crystal  space group  functional  theoretical direct band gap [eV]
bismuth rhodium telluride BiRhTe  P213  DFT-HSE06  0.62